[r²SCAN] PdMg11La (C2/m): wavelength of the reflectance dip = 460 nm, reflectance at the local minimum of the reflection spectrum = 67 %